First-principles data

We ran rev-vdW-DF2//r²SCAN+rVV10 on H2 adsorbed on amorphous SiO2 at a coverage of 4.1 OH/nm² after conversion of one O-H* site to O-Mo(NᵗBu)₂(NMe₂)* by Mo(NᵗBu)₂(NMe₂)₂ with release of HNMe₂ (lateral cell area: 1.45 nm²) (remark: not checked against measurements; one patch of a glass that a learned potential made; the slab has a lower form) and found that its adsorption energy for molecular (undissociated) adsorption, negative if favorable is -0.07 eV.

When Mo(C6H6)2 adsorbed on a full inhibitor layer of (dimethylamino)trimethylsilane (bound by SiMe3(NMe2) → SiC5H14N* + ½ H2; 2.0 per nm²) on bare Mo(110) surface (lateral cell area: 1.54 nm²) is calculated with optB88-vdW//r²SCAN+rVV10 (remark: not checked against measurements; a structure isn't fully relaxed), the adsorption energy for molecular (undissociated) adsorption, negative if favorable is -0.77 eV.

We ran r²SCAN+rVV10 on tetrakis(ethylmethylamido)hafnium adsorbed on (110)-oriented W with a (2×1) superstructure of O in threefold hollows (one O per two surface W atoms) (lateral cell area: 1.13 nm²) (remark: not checked against measurements; crowded by its periodic images) and found that its adsorption energy for molecular (undissociated) adsorption, negative if favorable is -2.73 eV.

When MoCl5 adsorbed on a full inhibitor layer of 2,2,6,6-tetramethyl-3,5-heptanedione (enol) (bound by Hthd + NH2* → C11H19O2* + NH3; 1.7 per nm²), less one molecule per cell, on non-crystalline Si3N4 with 4.3 surface NH2 and 4.3 surface NH per square nanometer (lateral cell area: 1.16 nm²) is calculated with optB88-vdW//r²SCAN+rVV10 (remark: not checked against measurements; one patch of a glass that a learned potential made; the adsorbed precursor is ionized, so this holds only at about one per cell; the reference layer relaxed to a lower form; the slab has a lower form), the adsorption energy for molecular (undissociated) adsorption, negative if favorable is -1.33 eV.